Relaxed structures from a DFT study of these cases:
- P on Si's site with added H near the interface of HfO2/SiO2 on Si(001)
- P on Si's site near the interface of HfO2/SiO2 on Si(001)

They can include metastable forms and reference structures, such as a clean host or a free molecule. Learned potentials proposed many of the starting structures, and made any amorphous part.

A periodic cell (H4Hf33O130PSi121, charge -1), relaxed in HSE06:
289
Lattice="10.8885 0 0 0 10.8885 0 1.0762 -0.3654 37.9438" pbc="T T T"
O 2.916 2.634 0.138
O 8.387 8.024 0.205
Si 4.073 3.778 0.303
Si 9.507 9.2 0.283
Si 1.642 1.658 0.424
Si 2.048 6.99 0.377
Si 4.161 9.312 0.442
Si 7.248 6.909 0.514
Si 7.547 1.729 0.583
Si 9.223 3.495 0.632
Si 0.294 8.078 1.556
Si 2.876 10.861 1.625
Si 5.718 2.707 1.671
Si 3.064 5.385 1.716
Si 8.521 10.83 1.719
Si 8.353 5.309 1.805
Si 5.688 8.12 1.766
Si 0.154 2.682 1.864
Si 4.327 1.291 2.988
Si 9.842 6.708 3.002
Si 1.593 9.443 3.014
Si 1.617 4.071 3.078
Si 4.403 6.701 3.127
Si 7.093 9.489 3.064
Si 9.842 1.2 3.194
Si 6.987 4.016 3.171
Si 2.986 2.65 4.384
Si 8.414 2.611 4.441
Si 0.271 5.398 4.445
Si 2.983 8.086 4.386
Si 8.464 8.076 4.376
Si 5.689 10.827 4.394
Si 5.704 5.37 4.544
Si 0.315 10.744 4.501
Si 1.671 1.276 5.794
Si 7.053 1.265 5.789
Si 4.319 3.976 5.811
Si 9.802 3.987 5.778
Si 1.645 6.739 5.782
Si 7.121 6.739 5.808
Si 4.358 9.434 5.763
Si 9.801 9.397 5.803
Si 0.284 2.626 7.145
Si 5.705 2.619 7.145
Si 2.979 5.359 7.145
Si 3.02 10.79 7.147
Si 8.433 10.783 7.123
Si 8.464 5.35 7.156
Si 0.289 8.057 7.153
Si 5.733 8.088 7.152
Si 4.404 1.222 8.514
Si 9.796 1.248 8.491
Si 1.66 3.979 8.511
Si 7.072 3.983 8.486
Si 4.353 6.706 8.501
Si 9.859 6.68 8.515
Si 1.639 9.427 8.499
Si 7.128 9.421 8.519
Si 3.045 2.601 9.834
Si 8.42 2.608 9.837
Si 5.72 5.344 9.845
Si 0.306 5.319 9.885
Si 2.994 8.078 9.869
Si 8.518 8.058 9.859
Si 5.782 10.773 9.883
Si 11.142 10.755 9.854
Si 1.648 1.231 11.135
Si 4.409 3.942 11.217
Si 9.758 3.984 11.178
Si 7.127 6.701 11.154
Si 4.399 9.419 11.214
Si 7.087 1.278 11.266
Si 1.61 6.743 11.252
Si 9.825 9.415 11.308
Si 11.122 2.55 12.43
Si 3.053 -0.069 12.499
Si 8.373 5.291 12.547
Si 3.049 5.367 12.486
Si 5.782 8.017 12.538
Si 8.415 -0.115 12.642
Si 5.828 2.686 12.664
Si 11.171 8.048 12.724
P 4.936 6.126 13.532
Si 1.575 3.994 13.683
Si 9.901 1.166 13.943
Si 4.378 1.3 13.911
Si 1.915 9.34 13.926
Si 9.625 6.679 13.977
Si 7.079 4.098 14.096
Si 7.017 9.44 14.052
Si 2.683 2.477 15.03
Si 0.712 0.047 15.147
Si 8.779 2.853 15.126
Si 10.929 5.086 15.055
Si 5.234 10.469 15.265
Si 8.068 7.826 15.451
O 1.674 1.304 15.55
Si 3.539 8.761 15.634
O 9.945 3.912 15.684
Si 5.025 6.847 15.66
O 6.621 7.161 15.878
H 0.846 5.727 16.122
O 3.022 3.317 16.39
O 8.12 2.184 16.497
H 5.756 0.07 16.576
O 11.233 10.279 16.613
O 4.728 5.766 16.839
O 8.819 8.073 16.915
O 2.607 8.863 17.014
O 6.385 3.783 17.662
Si 1.24 9.439 17.672
Si 7.717 2.864 17.898
Si 2.528 3.39 17.92
O 9.999 5.95 17.944
Si 5.177 4.798 18.047
O 1.004 3.984 18.066
Si 9.724 7.528 18.146
O 11.159 8.265 18.217
O 2.593 1.905 18.545
O 9.093 3.57 18.453
O 3.764 4.203 18.62
Si 10.424 4.518 18.582
O 1.717 10.325 18.936
O 7.209 1.77 18.982
O 5.845 5.632 19.278
Si 1.958 0.883 19.596
O 8.947 7.778 19.592
O 11.397 1.512 19.987
O 6.578 10.25 19.961
Si 7.406 0.756 20.21
O 10.625 4.771 20.166
O 9.018 0.497 20.336
Si 6.286 5.296 20.789
O 2.868 0.737 20.918
Si 10.265 1.198 21.058
O 7.737 4.684 21.116
Si 9.137 8.078 21.172
Hf 5.934 8.934 21.257
O 5.201 4.269 21.454
O 6.271 6.778 21.48
O 10.292 9.052 21.541
O 6.995 1.341 21.654
O 3.183 5.883 21.665
Hf 9.648 4.589 21.791
O 9.912 2.548 21.95
O 4.093 8.36 21.905
O 7.783 8.656 21.981
O 9.27 6.693 22.071
O 1.492 7.828 22.129
O 2.774 3.276 22.212
Si 3.814 4.495 22.207
O 10.851 0.38 22.334
Si 2.949 7.311 22.363
O 5.358 10.368 22.571
Hf 3.07 1.156 22.818
O 11.208 4.923 23.136
Hf 11.496 9.351 23.093
Hf 7.499 6.724 23.283
O 2.5 10.076 23.284
Hf 6.507 0.957 23.533
O 4.831 2.062 23.603
O 1.48 1.92 23.701
O 6.397 5.112 23.825
O 3.763 4.737 23.858
O 8.779 4.963 23.939
Hf 10.342 1.647 23.96
O 8.318 2.079 24.029
O 3.27 7.328 24.037
O 5.815 7.702 24.048
Hf 4.377 9.288 24.1
Hf 1.766 3.935 24.164
O 11.382 7.938 24.631
O 10.575 -0.182 24.734
Hf 10.347 6.14 24.701
O 8.637 7.527 24.765
O 6.151 10.247 24.889
Hf 7.431 3.714 25.013
Hf 4.982 6.025 24.993
O 3.645 0.437 25.061
O 10.935 3.173 25.262
O 1.3 5.593 25.44
O 6.503 1.766 25.552
Hf 4.48 2.283 25.733
O 2.645 3.097 25.874
O 5.519 4.107 25.934
Hf 2.084 7.414 25.983
O 3.649 8.868 26.009
O 6.637 6.346 26.34
O 3.681 6.124 26.499
O 8.549 9.846 26.516
O 9.719 6.086 26.589
Hf 6.759 -0.17 26.749
Hf 8.236 7.657 26.769
Hf 10.468 10.505 26.777
O 1.403 0.854 26.852
O 7.926 3.83 26.911
O 1.219 9.199 26.864
Hf 2.964 10.549 26.906
O 9.877 1.535 27.033
Hf 0.881 2.792 27.144
O 4.639 0.953 27.351
O 6.451 8.892 27.558
Hf 6.452 4.983 27.9
O 9.912 8.008 28.019
O 1.874 6.978 28.053
O 7.215 1.203 28.183
O 10.332 3.989 28.194
O 2.192 3.861 28.304
Hf 8.82 2.57 28.375
O 4.861 3.719 28.457
Hf 3.306 5.556 28.475
O 7.968 6.237 28.549
Hf 9.901 5.933 28.729
O 5.156 6.457 28.838
O 2.722 9.782 28.865
O 10.577 10.4 28.863
Hf 11.662 8.579 28.968
Hf 5.555 1.936 29.208
O 0.886 1.94 29.358
O 7.253 3.529 29.415
Hf 5.729 8.39 29.39
O 5.362 10.535 29.649
O 3.688 1.558 29.897
O 11.014 6.995 30.1
Hf 2.331 3.037 30.185
O 9.228 1.925 30.256
O 2.86 5.165 30.364
O 7.335 8.255 30.381
Hf 3.565 10.414 30.521
Hf 10.86 0.548 30.574
O 9.511 4.681 30.777
O 4.377 8.531 30.892
O 11.755 9.407 30.876
O 5.829 2.527 31.246
Hf 7.899 3.285 31.401
O 1.909 0.883 31.604
O 1.048 3.731 31.659
Si 7.686 8.454 31.942
O 3.5 3.44 32.047
Si 10.563 4.527 31.98
O 7.051 4.963 32.1
Hf 11.136 7.906 32.139
O 9.148 7.899 32.191
O 9.855 0.14 32.263
O 2.378 7.255 32.258
O 7.439 10.001 32.309
Si 4.802 2.633 32.515
Hf 2.496 5.229 32.453
O 7.8 1.75 32.634
O 11.222 5.853 32.608
O 3.182 9.874 32.695
O 6.494 7.634 32.774
Si 8.391 0.288 32.92
O 4.212 1.155 32.863
Si 2.708 0.506 32.99
O 4.721 5.997 32.95
Hf 4.034 7.992 32.967
O 9.787 3.608 33.1
Si 6.368 5.983 33.113
O 5.411 3.315 33.86
O 11.167 8.721 33.943
O 1.899 0.796 34.316
O 2.439 5.225 34.407
O 8.264 0.082 34.537
O 7.18 5.869 34.521
Si 9.995 3.44 34.76
O 3.406 7.64 34.818
O 11.518 2.887 35.112
O 3.487 2.521 35.343
O 8.805 2.501 35.271
O 9.625 4.909 35.305
O 9.256 7.457 35.258
Si 5.112 2.778 35.389
Si 2.447 6.463 35.443
Si 10.751 8.129 35.378
O 6.211 1.562 35.508
Si 1.958 1.944 35.472
Si 8.478 6.059 35.496
Si 7.822 1.24 35.572
O 11.826 6.975 35.72
O 5.451 3.761 36.641
O 10.819 9.189 36.631
O 1.893 1.222 36.916
O 2.879 5.879 36.892
O 7.864 5.974 36.991
O 8.167 0.763 37.061
H 10.764 3.545 37.238
H 5.89 9.515 37.175
O 4.161 7.812 37.9

A periodic cell (H5Hf33O130PSi121), relaxed in r2SCAN:
290
Lattice="10.8885 0 0 0 10.8885 0 1.0762 -0.3654 37.9438" pbc="T T T"
O 2.852 2.737 0.125
O 8.315 8.12 0.178
Si 9.46 9.274 0.249
Si 4.033 3.86 0.273
Si 1.59 1.74 0.405
Si 2.001 7.054 0.363
Si 4.098 9.394 0.404
Si 7.199 6.977 0.481
Si 7.509 1.805 0.555
Si 9.179 3.586 0.591
Si 0.239 8.153 1.53
Si 2.822 0.058 1.601
Si 5.672 2.786 1.64
Si 8.482 0.026 1.7
Si 3.027 5.469 1.705
Si 5.63 8.202 1.727
Si 0.099 2.773 1.84
Si 8.305 5.392 1.784
Si 4.266 1.385 2.964
Si 9.78 6.802 2.986
Si 1.524 9.538 2.987
Si 7.03 9.58 3.033
Si 6.922 4.111 3.147
Si 1.558 4.167 3.057
Si 4.339 6.811 3.114
Si 9.779 1.302 3.18
Si 5.624 0.034 4.372
Si 2.923 2.747 4.364
Si 8.343 2.713 4.429
Si 0.211 5.498 4.428
Si 2.908 8.196 4.373
Si 8.398 8.174 4.358
Si 0.25 -0.044 4.483
Si 5.638 5.475 4.524
Si 1.599 1.381 5.778
Si 6.974 1.37 5.773
Si 4.244 4.087 5.794
Si 9.727 4.099 5.762
Si 7.049 6.846 5.795
Si 1.563 6.854 5.771
Si 9.727 9.506 5.788
Si 4.279 9.55 5.753
Si 2.943 0.025 7.148
Si 8.35 0.003 7.11
Si 0.205 2.737 7.123
Si 5.627 2.733 7.132
Si 2.904 5.481 7.125
Si 8.384 5.456 7.149
Si 5.655 8.203 7.133
Si 11.088 8.167 7.154
Si 4.306 1.378 8.521
Si 9.707 1.369 8.47
Si 1.551 4.126 8.483
Si 6.99 4.091 8.487
Si 4.286 6.819 8.486
Si 9.729 6.818 8.524
Si 1.564 9.537 8.491
Si 7.016 9.56 8.51
Si 11.047 -0.014 9.823
Si 8.33 2.711 9.846
Si 2.945 2.789 9.823
Si 5.668 0.02 9.888
Si 5.651 5.463 9.852
Si 11.082 5.457 9.873
Si 2.947 8.195 9.852
Si 8.355 8.18 9.876
Si 1.556 1.385 11.066
Si 4.303 4.126 11.245
Si 9.673 4.087 11.184
Si 1.572 6.836 11.198
Si 6.956 6.849 11.233
Si 4.357 9.504 11.235
Si 7.011 1.367 11.295
Si 9.692 9.546 11.264
Si 2.962 0.085 12.391
Si 11.045 2.656 12.423
Si 8.339 5.497 12.549
Si 2.938 5.514 12.566
Si 11.111 8.195 12.576
Si 8.3 -0.049 12.702
Si 5.642 2.751 12.653
Si 5.588 8.08 12.712
Si 1.513 4.043 13.685
Si 1.666 9.628 13.759
Si 4.264 1.316 13.925
Si 9.764 1.326 13.903
Si 9.739 6.823 13.926
Si 7.044 4.123 13.998
Si 6.953 9.455 14.127
Si 4.001 6.755 14.336
Si 2.604 2.521 15.05
Si 10.94 5.186 15.069
Si 0.531 0.205 15.161
Si 8.743 2.968 15.189
Si 5.09 10.426 15.249
P 5.883 5.73 15.279
Si 3.265 8.832 15.271
H 3.25 5.945 15.398
Si 8.227 7.856 15.428
O 1.538 1.412 15.619
O 9.839 4.094 15.685
O 7.034 6.714 15.718
H 0.82 5.817 16.161
O 3.072 3.316 16.392
O 8.183 2.188 16.509
H 5.391 -0.006 16.637
O 11.135 10.287 16.568
O 5.289 5.314 16.677
O 2.451 8.734 16.727
O 8.833 8.047 16.953
Si 1.222 9.414 17.551
Si 2.603 3.401 17.934
Si 7.903 2.673 18.024
O 6.489 3.465 17.971
O 10.02 5.915 18.01
O 1.086 4.006 18.067
Si 5.373 4.602 18.14
Si 9.748 7.503 18.197
O 11.164 8.28 18.215
O 9.252 3.456 18.503
O 2.695 1.936 18.59
O 3.852 4.252 18.581
Si 10.516 4.498 18.651
O 1.882 10.312 18.723
O 7.528 1.431 18.954
O 5.99 5.568 19.277
Si 2.053 0.81 19.541
O 8.98 7.747 19.637
O 0.566 1.365 19.918
O 6.693 10.05 19.997
O 10.739 4.736 20.224
Si 7.565 0.518 20.271
O 9.159 0.241 20.484
Si 6.404 5.188 20.808
O 2.928 0.603 20.879
Si 10.405 1.055 21.081
O 7.842 4.524 21.083
Si 9.197 7.998 21.23
Hf 6.004 8.796 21.331
O 5.283 4.164 21.42
O 6.393 6.661 21.505
O 7.087 1.209 21.643
O 10.369 8.956 21.594
O 3.256 5.763 21.664
Hf 9.732 4.475 21.837
O 10.029 2.427 21.934
O 4.147 8.234 21.874
O 9.325 6.583 22.076
O 7.863 8.572 22.075
O 2.854 3.15 22.171
Si 3.894 4.372 22.192
O 1.55 7.699 22.155
O 11.077 0.293 22.346
Si 3.015 7.191 22.372
O 5.393 10.284 22.58
Hf 3.147 1.042 22.794
Hf 0.697 9.239 23.129
O 11.303 4.828 23.151
Hf 7.592 6.644 23.34
O 2.591 9.959 23.292
Hf 6.582 0.856 23.536
O 4.906 1.965 23.582
O 1.598 1.826 23.75
O 3.849 4.607 23.849
O 6.475 5.015 23.815
Hf 10.441 1.547 23.976
O 8.411 1.983 24.016
O 8.867 4.871 23.955
O 3.352 7.215 24.047
O 5.884 7.625 24.03
Hf 4.44 9.204 24.132
Hf 1.853 3.839 24.18
Hf 10.436 6.037 24.744
O 11.468 7.833 24.665
O 10.637 10.602 24.736
O 8.738 7.458 24.792
O 6.225 10.155 24.892
Hf 7.507 3.612 25.012
Hf 5.045 5.932 24.982
O 3.72 0.344 25.058
O 11.002 3.088 25.264
O 6.581 1.678 25.548
O 1.387 5.487 25.475
Hf 4.545 2.206 25.723
O 2.722 3.021 25.905
O 5.592 4.019 25.927
Hf 2.163 7.325 26.014
O 3.721 8.781 26.034
O 6.704 6.28 26.319
O 3.767 6.031 26.507
O 8.604 9.776 26.524
O 9.794 6 26.615
Hf 6.821 -0.238 26.758
O 1.456 0.783 26.846
Hf 8.301 7.594 26.788
Hf 10.523 10.425 26.792
O 7.999 3.764 26.904
O 1.284 9.127 26.87
Hf 3.021 10.482 26.907
O 9.924 1.459 27.027
Hf 0.941 2.722 27.163
O 4.692 0.897 27.353
O 6.496 8.823 27.556
Hf 6.511 4.922 27.889
O 9.975 7.953 28.021
O 1.953 6.913 28.072
O 7.267 1.139 28.191
O 10.39 3.919 28.204
O 2.241 3.799 28.321
Hf 8.877 2.5 28.376
O 4.907 3.675 28.449
Hf 3.383 5.477 28.494
O 8.023 6.181 28.547
Hf 9.955 5.859 28.755
O 5.227 6.395 28.846
O 2.772 9.731 28.868
O 10.62 10.341 28.873
Hf 0.836 8.518 28.978
Hf 5.598 1.887 29.203
O 0.925 1.873 29.343
O 7.3 3.477 29.4
Hf 5.764 8.336 29.388
O 5.41 10.495 29.659
O 3.727 1.516 29.894
O 11.072 6.941 30.111
Hf 2.354 2.977 30.202
O 9.279 1.889 30.27
O 2.908 5.119 30.38
O 7.379 8.211 30.366
Hf 3.607 10.373 30.521
Hf 10.898 0.497 30.585
O 9.535 4.676 30.736
O 4.402 8.48 30.886
O 0.918 9.369 30.884
O 5.847 2.512 31.234
Hf 7.926 3.253 31.393
O 1.941 0.867 31.601
O 1.05 3.697 31.65
Si 7.708 8.409 31.935
Si 10.573 4.513 31.956
O 3.497 3.386 32.07
O 7.067 4.935 32.069
Hf 11.161 7.875 32.139
O 9.169 7.846 32.195
O 9.877 0.099 32.273
O 2.391 7.219 32.254
O 7.46 9.957 32.307
Si 4.828 2.604 32.51
Hf 2.511 5.192 32.459
O 7.803 1.712 32.62
O 11.232 5.822 32.621
O 3.203 9.844 32.695
O 6.497 7.596 32.752
Si 8.404 0.252 32.918
O 4.256 1.119 32.875
O 4.719 5.95 32.939
Si 2.74 0.482 32.99
Hf 4.051 7.959 32.956
O 9.751 3.6 33.057
Si 6.369 5.943 33.088
O 5.436 3.32 33.842
O 11.187 8.729 33.925
O 1.916 0.784 34.309
O 2.432 5.206 34.419
O 8.255 0.073 34.541
O 7.178 5.839 34.501
Si 9.972 3.446 34.72
O 3.407 7.624 34.811
O 11.498 2.889 35.057
O 8.775 2.519 35.245
O 9.247 7.473 35.232
O 3.477 2.544 35.318
O 9.63 4.921 35.272
Si 1.946 1.963 35.435
Si 5.104 2.802 35.371
Si 2.432 6.461 35.438
Si 10.744 8.146 35.356
O 6.188 1.572 35.515
Si 8.476 6.066 35.466
Si 7.802 1.248 35.553
O 11.812 6.988 35.721
O 5.431 3.811 36.611
O 10.797 9.23 36.595
O 1.852 1.276 36.899
O 2.858 5.894 36.901
O 7.855 5.998 36.965
O 8.15 0.789 37.052
H 5.822 9.602 37.136
H 10.738 3.642 37.204
O 4.092 7.894 37.868

A periodic cell (H5Hf33O130PSi121), relaxed in r2SCAN:
290
Lattice="10.8885 0 0 0 10.8885 0 1.0762 -0.3654 37.9438" pbc="T T T"
O 2.892 2.715 0.119
O 8.357 8.098 0.173
Si 9.495 9.259 0.241
Si 4.067 3.845 0.264
Si 1.627 1.722 0.396
Si 2.039 7.036 0.354
Si 4.143 9.371 0.384
Si 7.546 1.785 0.544
Si 7.235 6.961 0.474
Si 9.222 3.562 0.575
Si 0.281 8.138 1.516
Si 2.867 0.036 1.579
Si 5.713 2.77 1.626
Si 8.521 0.008 1.691
Si 3.066 5.451 1.697
Si 5.672 8.186 1.718
Si 0.14 2.754 1.832
Si 8.351 5.371 1.762
Si 4.313 1.361 2.945
Si 1.603 4.143 3.047
Si 9.827 6.777 2.967
Si 1.575 9.516 2.968
Si 7.075 9.557 3.022
Si 6.974 4.089 3.125
Si 4.386 6.789 3.1
Si 9.826 1.279 3.168
Si 2.973 2.72 4.348
Si 8.447 8.147 4.34
Si 5.67 0.011 4.356
Si 8.391 2.691 4.41
Si 0.256 5.474 4.414
Si 2.956 8.173 4.355
Si 5.696 5.452 4.498
Si 0.303 10.82 4.462
Si 9.777 4.071 5.746
Si 4.329 9.522 5.735
Si 7.025 1.347 5.75
Si 1.654 1.35 5.76
Si 4.306 4.065 5.762
Si 1.615 6.828 5.752
Si 7.105 6.814 5.778
Si 9.782 9.478 5.76
Si 2.995 -0.007 7.134
Si 8.412 -0.019 7.073
Si 0.259 2.705 7.101
Si 5.68 2.711 7.107
Si 8.441 5.425 7.14
Si 2.968 5.454 7.092
Si 0.253 8.142 7.131
Si 5.707 8.168 7.107
Si 9.769 1.33 8.448
Si 1.629 4.088 8.439
Si 4.359 1.357 8.492
Si 7.048 4.05 8.472
Si 4.337 6.79 8.467
Si 9.801 6.785 8.506
Si 1.612 9.506 8.479
Si 7.079 9.531 8.458
Si 5.745 0 9.826
Si 11.104 -0.046 9.82
Si 2.987 2.747 9.805
Si 8.399 2.667 9.825
Si 0.297 5.421 9.829
Si 5.691 5.415 9.825
Si 2.992 8.161 9.84
Si 8.423 8.171 9.83
Si 1.605 1.351 11.08
Si 9.789 4.044 11.111
Si 7.04 6.809 11.148
Si 4.353 4.062 11.227
Si 1.636 6.795 11.213
Si 4.393 9.535 11.164
Si 7.083 1.301 11.266
Si 9.753 9.507 11.258
Si 3.029 0.074 12.415
Si 11.093 2.624 12.438
Si 8.468 5.466 12.414
Si 5.714 2.678 12.598
Si 3.018 5.464 12.584
Si 11.154 8.146 12.582
Si 5.716 8.16 12.562
Si 8.372 -0.096 12.712
Si 1.568 4.015 13.71
Si 1.742 9.56 13.747
Si 7.129 4.146 13.773
Si 9.75 6.77 13.91
Si 4.339 1.306 13.967
Si 9.8 1.301 13.955
Si 4.393 6.833 13.982
Si 7.002 9.392 14.141
Si 2.672 2.528 15.099
Si 10.952 5.144 15.064
P 5.866 5.469 15.104
Si 0.619 0.166 15.155
Si 8.688 2.988 15.159
Si 3.34 8.687 15.242
Si 5.13 10.347 15.248
Si 8.14 7.667 15.421
O 1.627 1.373 15.606
O 9.85 4.051 15.668
O 7.006 6.502 15.733
H 0.846 5.776 16.152
O 7.97 2.332 16.476
O 3.019 3.376 16.457
H 5.438 -0.135 16.649
O 11.235 10.239 16.553
O 2.493 8.595 16.69
H 3.873 6.027 16.917
O 8.785 7.989 16.91
O 4.66 6.144 17.453
Si 1.275 9.313 17.529
O 6.292 3.82 17.762
O 10.002 5.891 17.94
Si 7.631 2.896 17.962
Si 2.504 3.324 18
O 0.962 3.89 18.089
Si 9.715 7.468 18.15
O 11.149 8.218 18.151
Si 5.117 4.83 18.304
O 2.599 1.808 18.524
O 9.052 3.54 18.479
Si 10.399 4.471 18.626
O 1.926 10.178 18.736
O 3.707 4.129 18.765
O 7.184 1.711 18.967
Si 2.017 0.702 19.537
O 5.907 5.537 19.508
O 8.955 7.714 19.595
O 11.413 1.236 19.91
O 6.587 10.183 19.97
Si 7.4 0.701 20.214
O 10.638 4.746 20.192
O 9.009 0.434 20.339
O 2.891 0.588 20.889
Si 10.303 1.073 21.046
Si 6.372 5.171 20.989
O 7.817 4.524 21.229
Si 9.187 8.006 21.184
Hf 5.994 8.852 21.288
O 10.391 8.953 21.477
O 6.988 1.312 21.645
O 5.281 4.116 21.588
O 6.372 6.681 21.621
O 3.277 5.771 21.688
O 10.029 2.464 21.91
Hf 9.727 4.503 21.862
O 4.157 8.257 21.91
O 7.858 8.626 22.005
O 9.311 6.625 22.089
O 1.555 7.707 22.139
O 2.805 3.168 22.216
O 10.87 0.267 22.342
Si 3.86 4.374 22.262
Si 3.019 7.203 22.381
O 5.4 10.295 22.574
Hf 3.114 1.049 22.805
Hf 0.66 9.237 23.088
O 11.292 4.862 23.168
O 2.539 9.974 23.276
Hf 7.585 6.681 23.374
Hf 6.554 0.894 23.534
O 4.866 1.98 23.602
O 1.533 1.804 23.72
O 3.802 4.62 23.91
O 6.467 5.048 23.854
Hf 10.392 1.537 23.972
O 8.379 2.012 24.002
O 8.856 4.908 23.988
O 3.341 7.227 24.055
O 5.88 7.653 24.106
Hf 4.432 9.211 24.123
Hf 1.807 3.829 24.199
O 11.463 7.845 24.641
O 10.617 10.601 24.745
Hf 10.423 6.062 24.764
O 8.739 7.504 24.82
O 6.194 10.187 24.894
O 3.682 0.352 25.046
Hf 7.491 3.638 25.03
Hf 5.032 5.953 25.012
O 10.975 3.086 25.268
O 1.366 5.496 25.496
O 6.563 1.702 25.551
Hf 4.526 2.222 25.725
O 2.689 3.005 25.91
O 5.572 4.032 25.951
Hf 2.147 7.338 26.012
O 3.702 8.794 26.026
O 6.698 6.283 26.348
O 3.749 6.053 26.526
O 8.578 9.792 26.539
O 9.777 6.015 26.634
Hf 6.79 -0.227 26.761
Hf 8.282 7.612 26.81
Hf 10.502 10.428 26.794
O 1.43 0.784 26.856
O 7.984 3.773 26.922
O 1.262 9.127 26.869
Hf 3 10.49 26.898
O 9.902 1.463 27.033
Hf 0.919 2.723 27.17
O 4.676 0.897 27.345
O 6.472 8.829 27.558
Hf 6.498 4.928 27.915
O 9.954 7.969 28.037
O 1.931 6.921 28.077
O 7.247 1.147 28.194
O 10.373 3.922 28.212
O 2.226 3.807 28.321
Hf 8.86 2.503 28.383
O 4.889 3.677 28.47
Hf 3.361 5.488 28.5
O 8.01 6.184 28.575
Hf 9.941 5.864 28.763
O 5.21 6.399 28.86
O 2.759 9.731 28.86
O 10.612 10.349 28.881
Hf 0.824 8.524 28.979
Hf 5.584 1.888 29.211
O 0.915 1.881 29.349
O 7.288 3.479 29.413
Hf 5.751 8.341 29.392
O 5.393 10.495 29.661
O 3.713 1.513 29.896
O 11.061 6.947 30.117
Hf 2.35 2.982 30.2
O 9.268 1.888 30.277
O 2.891 5.123 30.385
O 7.37 8.22 30.366
Hf 3.586 10.369 30.518
Hf 10.893 0.501 30.587
O 9.532 4.671 30.747
O 4.388 8.479 30.888
O 0.924 9.37 30.886
O 5.847 2.498 31.24
Hf 7.923 3.248 31.4
O 1.936 0.864 31.606
O 1.051 3.692 31.659
Si 7.704 8.413 31.935
Si 10.572 4.508 31.963
O 3.502 3.388 32.066
O 7.064 4.933 32.071
Hf 11.16 7.873 32.135
O 9.166 7.853 32.196
O 9.874 0.094 32.274
O 2.389 7.216 32.26
O 7.452 9.96 32.309
Si 4.826 2.6 32.512
Hf 2.509 5.189 32.462
O 7.804 1.712 32.635
O 11.23 5.82 32.625
O 3.2 9.84 32.699
O 6.495 7.596 32.752
Si 8.402 0.249 32.919
O 4.251 1.119 32.885
O 4.72 5.949 32.944
Si 2.738 0.478 32.992
Hf 4.049 7.958 32.956
O 9.755 3.592 33.065
Si 6.37 5.943 33.089
O 5.443 3.313 33.842
O 11.199 8.721 33.925
O 1.919 0.778 34.315
O 2.434 5.197 34.422
O 8.262 0.062 34.542
O 7.186 5.839 34.499
Si 9.982 3.437 34.725
O 3.411 7.619 34.815
O 11.509 2.883 35.062
O 9.259 7.467 35.232
O 3.488 2.54 35.321
O 8.789 2.508 35.257
O 9.638 4.913 35.276
Si 1.957 1.958 35.437
Si 5.117 2.794 35.368
Si 2.441 6.452 35.438
Si 10.757 8.137 35.354
O 6.2 1.565 35.519
Si 8.486 6.06 35.462
Si 7.813 1.237 35.554
O 11.822 6.978 35.729
O 5.453 3.806 36.604
O 10.817 9.226 36.589
O 1.874 1.266 36.9
O 2.876 5.878 36.897
O 8.167 0.767 37.049
O 7.869 5.992 36.963
H 5.869 9.572 37.115
H 10.789 3.619 37.192
O 4.14 7.866 37.858
